monoclinic HfTaTiVSi8 (space group Cm), under uniaxial strain of +2% in the [010] direction, other dimensions fixed; DFT-PBEsol; calculated band-gap energy 0.00 eV
tetragonal TlPO3 (space group P-421c); PBE0@PBE; calculated band-gap energy 5.18 eV
NiTe, sheet, on the lattice of CuTe; DFT (LDA); calculated band-gap energy 0.00 eV
D022 NbPd3 (space group I4/mmm), +2.4% (100) biaxial strain; DFT-r2SCAN; calculated band-gap energy 0.00 eV
HfZrO4 (space group P21), -1.2% biaxial strain in the (001) plane; HSE06@PBE; calculated band-gap energy 6.12 eV
hexagonal Co3Zn2O8 (space group P63mc), +1% (0001) biaxial strain; vdW-DF-C09 (remark: doubtful: the gap is so narrow that the bands may be crossed or inverted); calculated band-gap energy 0.10 eV
tetragonal CdS (space group I-4m2), in the MnS lattice; DFT-HSE06; calculated band-gap energy 2.50 eV; vs measured: unstrained CdS (P63mc): band gap 2.4 eV (295 K)
orthorhombic ordered Cd0.75Mg0.25S (space group Cmmm), in the Cd3MgSe4 lattice; PBE+D4; calculated band-gap energy 0.29 eV